a-InGaZnO (In:Ga:Zn = 2:1:1), O atom (neighbours In at 2.08 Å (which has 4 O), In at 2.20 Å (5 O), In at 2.22 Å (5 O), In at 2.23 Å (5 O); 2.3 Å from the defect) at an O vacancy (charge 0; the missing O was bonded to 3 In; nearest metals In at 1.7 Å, In at 1.9 Å, In at 2.3 Å, In at 3.1 Å and Ga at 3.3 Å) / HSE06 on r2SCAN geometries (remark: such values missed their lab check; a learned potential made the glass) / quadrupole coupling C_Q of ¹⁷O: -2.25 MHz / field-gradient asymmetry η: 0.16
amorphous gallium-zinc oxide (1:2 Ga:Zn), O atom (bonded to 1 Ga and 2 Zn; to 1 Ga and 3 Zn without the defect; 2.79 Å from the defect) at an O vacancy holding one H (charge -1; as H on metal; the missing O was bonded to 4 Zn; nearest metals Zn at 1.6 Å, Zn at 1.8 Å, Zn at 1.9 Å, Zn at 2.1 Å and Zn at 2.9 Å) / DFT (r2SCAN) (remark: such values missed their lab check; a learned potential made the glass; it may ionize in a larger cell; metals trap two of the electrons, and in HSE06 such forms are almost never as stable as charge +1) / quadrupole coupling C_Q of ¹⁷O: 4.27 MHz / field-gradient asymmetry η: 0.20
a-InGaZnO (In:Ga:Zn = 1:3:6), O atom (bonded to 2 Ga and 1 Zn; 3.85 Å from the defect) at an O vacancy (charge 0; the missing O was bonded to 1 Ga and 3 Zn; nearest metals Zn at 1.5 Å, Ga at 1.5 Å, Zn at 2.0 Å, Zn at 2.3 Å and Zn at 3.4 Å) / DFT (r2SCAN) (remark: such values missed their lab check; a learned potential made the glass) / quadrupole coupling C_Q of ¹⁷O: 4.90 MHz / field-gradient asymmetry η: 0.46
a-InGaZnO4 model prepared by cooling at 270 K/ps, O atom (bonded to 3 In and 1 Zn; 2.80 Å from the defect) at interstitial H (charge -1; as H on metal; nearest metals In at 1.8 Å, Zn at 2.0 Å, Zn at 2.5 Å, Ga at 3.2 Å and Zn at 3.2 Å) / HSE06 on r2SCAN geometries (remark: such values missed their lab check; a learned potential made the glass; usually not the lowest form at this charge; includes a lasting rearrangement of the glass) / quadrupole coupling C_Q of ¹⁷O: -1.91 MHz
amorphous In-Ga-Zn oxide (In:Ga:Zn = 3:1:2), O atom (bonded to 4 In at 2.10 to 2.22 Å), defect-free, quenched sample 1 / r2SCAN with semicore states (remark: such values missed their lab check; a learned potential made the glass) / quadrupole coupling C_Q of ¹⁷O: -1.76 MHz
a-InGaZnO (In:Ga:Zn = 4:1:1), O atom (bonded to 3 In at 2.04 to 2.11 Å), quenched sample no. 2, free of defects / LAK on r2SCAN geometries (remark: such values missed their lab check; a learned potential made the glass) / quadrupole coupling C_Q of ¹⁷O: 4.03 MHz
a-InGaZnO (In:Ga:Zn = 10:1:1), O atom (bonded to 4 In; 3.44 Å from the defect) at interstitial H (charge -1; as a hydroxyl; nearest metals Zn at 2.5 Å, In at 2.6 Å, In at 2.7 Å, In at 3.4 Å and In at 3.6 Å) / DFT (r2SCAN) (remark: such values missed their lab check; a learned potential made the glass; it may ionize in a larger cell; metals trap two of the electrons, and in HSE06 such forms are almost never as stable as charge +1; includes a lasting rearrangement of the glass) / quadrupole coupling C_Q of ¹⁷O: -1.29 MHz / field-gradient asymmetry η: 0.60
a-InGaZnO (In:Ga:Zn = 1:1:2), O atom (bonded to 1 Ga and 2 Zn; 3.94 Å from the defect) at an O vacancy holding one H (charge +1; as H on metal; the missing O was bonded to 2 In and 2 Zn; nearest metals Zn at 1.8 Å, In at 2.1 Å, In at 2.3 Å, Zn at 2.5 Å and In at 3.1 Å) / LAK on r2SCAN geometries (remark: such values missed their lab check; a learned potential made the glass; the sign means little, as η is near 1) / quadrupole coupling C_Q of ¹⁷O: -4.08 MHz
amorphous indium-gallium oxide (3:1 In:Ga), O atom (bonded to 3 In and 1 Ga; 3.65 Å from the defect) at interstitial H (charge -1; as a hydroxyl; nearest metals In at 2.6 Å, Ga at 2.6 Å, In at 2.8 Å, In at 2.8 Å and In at 3.1 Å) / LAK on r2SCAN geometries (remark: such values missed their lab check; a learned potential made the glass; it may ionize in a larger cell; metals trap two of the electrons, and in HSE06 such forms are almost never as stable as charge +1; includes a lasting rearrangement of the glass) / quadrupole coupling C_Q of ¹⁷O: 2.13 MHz
amorphous indium-gallium oxide (1:1 In:Ga), O atom (bonded to 2 In and 2 Ga at 1.94 to 2.34 Å), quenched sample no. 2, free of defects / DFT (r2SCAN) (remark: such values missed their lab check; a learned potential made the glass) / quadrupole coupling C_Q of ¹⁷O: 2.15 MHz / field-gradient asymmetry η: 0.83
a-InGaZnO (In:Ga:Zn = 1:3:2), O atom (bonded to 1 Ga and 3 Zn; 3.46 Å from the defect) at interstitial H (charge -1; as a hydroxyl; nearest metals Zn at 2.3 Å, Ga at 2.4 Å, Ga at 2.4 Å, In at 2.8 Å and In at 3.2 Å) / HSE06 on r2SCAN geometries (remark: such values missed their lab check; a learned potential made the glass; metals trap two of the electrons, and in HSE06 such forms are almost never as stable as charge +1; includes a lasting rearrangement of the glass) / quadrupole coupling C_Q of ¹⁷O: -2.77 MHz
amorphous gallium-zinc oxide (5:1 Ga:Zn), O atom (bonded to 3 Ga; 3.11 Å from the defect) at interstitial H (charge -1; as a hydroxyl; nearest metals Ga at 2.4 Å, Ga at 2.6 Å, Ga at 2.6 Å, Ga at 2.8 Å and Zn at 2.8 Å) / DFT (r2SCAN) (remark: such values missed their lab check; a learned potential made the glass; it may ionize in a larger cell; metals trap two of the electrons, and in HSE06 such forms are almost never as stable as charge +1; includes a lasting rearrangement of the glass) / quadrupole coupling C_Q of ¹⁷O: 5.31 MHz / field-gradient asymmetry η: 0.69
a-InGaZnO (In:Ga:Zn = 3:1:1), O atom (bonded to 4 In; 2.88 Å from the defect) at an O vacancy holding one H (charge +1; as H on metal; the missing O was bonded to 3 In and 1 Ga; nearest metals Ga at 1.7 Å, In at 2.3 Å, In at 2.6 Å, In at 2.7 Å and In at 3.3 Å) / HSE06 on r2SCAN geometries (remark: such values missed their lab check; a learned potential made the glass) / quadrupole coupling C_Q of ¹⁷O: 3.63 MHz
amorphous In-Ga-Zn oxide (In:Ga:Zn = 1:4:1), O atom (bonded to 2 Ga and 1 Zn at 1.84 to 1.99 Å), defect-free, quenched sample 2 / r2SCAN with semicore states (remark: such values missed their lab check; a learned potential made the glass) / quadrupole coupling C_Q of ¹⁷O: 5.60 MHz
In2O3 in the amorphous phase, O atom (bonded to 4 In; 3.25 Å from the defect) at an O vacancy (charge 0; the missing O was bonded to 3 In; nearest metals In at 1.8 Å, In at 1.8 Å, In at 2.5 Å, In at 3.4 Å and In at 3.7 Å) / DFT (r2SCAN) (remark: such values missed their lab check; a learned potential made the glass) / quadrupole coupling C_Q of ¹⁷O: -2.37 MHz / field-gradient asymmetry η: 0.51
amorphous In-Zn oxide (In:Zn = 2:1), O atom (bonded to 2 In and 2 Zn at 1.98 to 2.21 Å), defect-free, quenched sample 2 / DFT (r2SCAN) (remark: such values missed their lab check; a learned potential made the glass) / quadrupole coupling C_Q of ¹⁷O: -3.12 MHz / field-gradient asymmetry η: 0.76
amorphous gallium-zinc oxide (1:5 Ga:Zn), O atom (bonded to 1 Ga and 3 Zn; 3.86 Å from the defect) at interstitial H (charge +1; as a hydroxyl; nearest metals Zn at 2.4 Å, Zn at 2.4 Å, Zn at 2.6 Å, Zn at 2.8 Å and Zn at 2.8 Å) / DFT (r2SCAN) (remark: such values missed their lab check; a learned potential made the glass; includes a lasting rearrangement of the glass) / quadrupole coupling C_Q of ¹⁷O: 2.70 MHz / field-gradient asymmetry η: 0.11
amorphous indium-zinc oxide (1:3 In:Zn), O atom (bonded to 1 In and 3 Zn at 1.99 to 2.25 Å), quenched sample no. 3, free of defects / LAK on r2SCAN geometries (remark: such values missed their lab check; a learned potential made the glass) / quadrupole coupling C_Q of ¹⁷O: 1.64 MHz
amorphous indium-gallium oxide (1:5 In:Ga), O atom (neighbours Ga at 1.86 Å (which has 4 O), Ga at 1.88 Å (4 O), Ga at 1.96 Å (3 O); 2.9 Å from the defect) at an O vacancy (charge 0; the missing O was bonded to 3 Ga; nearest metals Ga at 1.4 Å, Ga at 1.5 Å, Ga at 2.3 Å, Ga at 2.7 Å and Ga at 3.4 Å) / LAK on r2SCAN geometries (remark: such values missed their lab check; a learned potential made the glass; includes a lasting rearrangement of the glass) / quadrupole coupling C_Q of ¹⁷O: 6.03 MHz / field-gradient asymmetry η: 0.28